Calculated properties

compound  system  method  remark  energy relative to AbA BaC stacking [meV per unit cell]
bilayer of PtSSe (Se-Pt-S from the bottom) on H-MoTe2 midway between AbA BaC and AbA CbA stacking  sites lettered from the bottom, anions in capitals, strained to a common lattice  HSE06-D3(BJ) on r²SCAN+rVV10 geometries  not checked against measurements; sensitive to the layer spacing, which this method didn't relax  42.91